t-phase Hf<sub>0.5</sub>Zr<sub>0.5</sub>O<sub>2</sub> (space group P42/nmc) with 37.5 cation% Ce, no applied stress, one SQS realization with cell contents Ce<sub>12</sub>Hf<sub>10</sub>Zr<sub>10</sub>O<sub>64</sub> by GGA-PBEsol (remark: the same calculation in r2SCAN+rVV10 missed its lab check) => energy relative to the antipolar Pbca phase -29.1 meV per formula unit